First-principles data

formula  symmetry  functional  result
Co3O3(PO4)  R3m  r²SCAN+U shifted to the HSE06 gap  n(0) 2.14; high-frequency dielectric constant ε_∞ 4.59; 589 nm refractive index 2.28; Δn (long-wavelength limit) 0.152; 589 nm birefringence 0.196; reciprocal dispersive power 9.2
C19H10O3  P-1  r²SCAN+rVV10 shifted to the HSE06 gap  n(0) 2.00; high-frequency dielectric constant ε_∞ 4.01; 589 nm refractive index 2.15; Δn (long-wavelength limit) 0.673; 589 nm birefringence 0.855; photon energy at which the direct absorption coefficient reaches 1 μm⁻¹ 2.88 eV
monoclinic C28H20CoN8O12  C2  r²SCAN+rVV10 shifted to the HSE06 gap  n(0) 1.73; high-frequency dielectric constant ε_∞ 2.98; 589 nm refractive index 1.77; Δn (long-wavelength limit) 0.239; 589 nm birefringence 0.265; photon energy at which the direct absorption coefficient reaches 1 μm⁻¹ 2.67 eV
triclinic C12H8MnN6O5  P-1  r²SCAN+rVV10 shifted to the HSE06 gap  n(0) 1.78; high-frequency dielectric constant ε_∞ 3.16; 589 nm refractive index 1.82; Δn (long-wavelength limit) 0.305; 589 nm birefringence 0.339; reciprocal dispersive power 20
monoclinic Ag2Al2TeSe3  C2  r²SCAN+rVV10 shifted to the HSE06 gap  n(0) 2.52; high-frequency dielectric constant ε_∞ 6.35; 589 nm refractive index 2.73; Δn (long-wavelength limit) 0.067; 589 nm birefringence 0.064; photon energy at which the direct absorption coefficient reaches 1 μm⁻¹ 2.37 eV
monoclinic LiAcMgSe3  P21/m  r²SCAN shifted to the HSE06 gap  n(0) 2.43; high-frequency dielectric constant ε_∞ 5.91; 589 nm refractive index 2.58; Δn (long-wavelength limit) 0.078; 589 nm birefringence 0.086; photon energy at which the direct absorption coefficient reaches 1 μm⁻¹ 3.05 eV
monoclinic RbCuMgCl6  C2  r²SCAN+rVV10 shifted to the HSE06 gap  n(0) 2.14; high-frequency dielectric constant ε_∞ 4.56; Δn (long-wavelength limit) 0.827; 589 nm birefringence 0.281; photon energy at which the direct absorption coefficient reaches 1 μm⁻¹ 1.53 eV; calculated absorption threshold measured from the band-gap energy 0.16 eV
triclinic C30H30Er2N2O16  P-1  r²SCAN+rVV10 shifted to the HSE06 gap  n(0) 1.72; high-frequency dielectric constant ε_∞ 2.95; 589 nm refractive index 1.76; Δn (long-wavelength limit) 0.054; 589 nm birefringence 0.061; reciprocal dispersive power 25
monoclinic CsKTiS3  C2/c  r²SCAN+rVV10 shifted to the HSE06 gap  n(0) 2.22; high-frequency dielectric constant ε_∞ 4.92; 589 nm refractive index 2.46; Δn (long-wavelength limit) 0.255; 589 nm birefringence 0.467; photon energy at which the direct absorption coefficient reaches 1 μm⁻¹ 2.37 eV
tetragonal Ca3NpN4  I4/mmm  r²SCAN shifted to the HSE06 gap  n(0) 2.51; high-frequency dielectric constant ε_∞ 6.29; 589 nm refractive index 2.69; Δn (long-wavelength limit) 0.008; 589 nm birefringence 0.115; photon energy at which the direct absorption coefficient reaches 1 μm⁻¹ 3.10 eV
orthorhombic Rb2H(BH4)  Imm2  r²SCAN shifted to the HSE06 gap  n(0) 1.60; high-frequency dielectric constant ε_∞ 2.56; 589 nm refractive index 1.63; Δn (long-wavelength limit) 0.008; 589 nm birefringence 0.011; reciprocal dispersive power 25
monoclinic C8H8O14P2Sn4  P21/c  r²SCAN+rVV10 shifted to the HSE06 gap  n(0) 1.80; high-frequency dielectric constant ε_∞ 3.26; 589 nm refractive index 1.84; Δn (long-wavelength limit) 0.030; 589 nm birefringence 0.032; reciprocal dispersive power 28
orthorhombic barium cerate  Pnma  r²SCAN shifted to the HSE06 gap  n(0) 2.06; high-frequency dielectric constant ε_∞ 4.24; 589 nm refractive index 2.12; Δn (long-wavelength limit) 0.019; 589 nm birefringence 0.020; reciprocal dispersive power 25
orthorhombic Na2NiRhF8  Cmmm  r²SCAN+U shifted to the HSE06 gap  n(0) 1.63; high-frequency dielectric constant ε_∞ 2.66; 589 nm refractive index 1.60; Δn (long-wavelength limit) 0.099; 589 nm birefringence 0.058; photon energy at which the direct absorption coefficient reaches 1 μm⁻¹ 1.51 eV
triclinic C18H12CrN3O2  P-1  r²SCAN+rVV10 shifted to the HSE06 gap  n(0) 2.00; high-frequency dielectric constant ε_∞ 3.99; 589 nm refractive index 2.14; Δn (long-wavelength limit) 0.382; 589 nm birefringence 0.451; photon energy at which the direct absorption coefficient reaches 1 μm⁻¹ 2.60 eV
NiCoFeO4  Imma  r²SCAN+U shifted to the HSE06 gap  n(0) 2.36; high-frequency dielectric constant ε_∞ 5.57; 589 nm refractive index 2.52; Δn (long-wavelength limit) 0.131; 589 nm birefringence 0.180; photon energy at which the direct absorption coefficient reaches 1 μm⁻¹ 2.65 eV
rhombohedral RbTl2Ga3F12  R-3m  r²SCAN shifted to the HSE06 gap  n(0) 1.58; high-frequency dielectric constant ε_∞ 2.50; 589 nm refractive index 1.60; Δn (long-wavelength limit) 0.021; 589 nm birefringence 0.021; reciprocal dispersive power 47
BaMgH4  Cmcm  r²SCAN shifted to the HSE06 gap  n(0) 1.98; high-frequency dielectric constant ε_∞ 3.92; 589 nm refractive index 2.05; Δn (long-wavelength limit) 0.044; 589 nm birefringence 0.048; reciprocal dispersive power 19
monoclinic CsTl3In2Cl6  C2/m  r²SCAN+rVV10 shifted to the HSE06 gap  n(0) 2.18; high-frequency dielectric constant ε_∞ 4.77; 589 nm refractive index 2.30; Δn (long-wavelength limit) 0.040; 589 nm birefringence 0.048; reciprocal dispersive power 12
cubic KSrCoH6  F-43m  r²SCAN shifted to the HSE06 gap  n(0) 1.77; high-frequency dielectric constant ε_∞ 3.15; 589 nm refractive index 1.81; reciprocal dispersive power 35; photon energy at which the direct absorption coefficient reaches 1 μm⁻¹ 5.83 eV; calculated absorption threshold measured from the band-gap energy 1.46 eV
elpasolite-type K2LiFeF6  Fm-3m  r²SCAN+U shifted to the HSE06 gap  n(0) 1.49; high-frequency dielectric constant ε_∞ 2.22; 589 nm refractive index 1.50; reciprocal dispersive power 59; photon energy at which the direct absorption coefficient reaches 1 μm⁻¹ 5.39 eV; calculated absorption threshold measured from the band-gap energy 0.27 eV
orthorhombic C5H2AgN5  Pna21  r²SCAN+rVV10 shifted to the HSE06 gap  n(0) 2.02; high-frequency dielectric constant ε_∞ 4.06; 589 nm refractive index 2.13; Δn (long-wavelength limit) 0.374; 589 nm birefringence 0.397; reciprocal dispersive power 9.9
C10H12CuN6S2  P21/c  r²SCAN+rVV10 shifted to the HSE06 gap  n(0) 1.76; high-frequency dielectric constant ε_∞ 3.09; 589 nm refractive index 1.79; Δn (long-wavelength limit) 0.268; 589 nm birefringence 0.297; reciprocal dispersive power 30
monoclinic PrMoO4Cl  P21/c  r²SCAN shifted to the HSE06 gap  n(0) 2.09; high-frequency dielectric constant ε_∞ 4.36; 589 nm refractive index 2.14; Δn (long-wavelength limit) 0.033; 589 nm birefringence 0.036; reciprocal dispersive power 27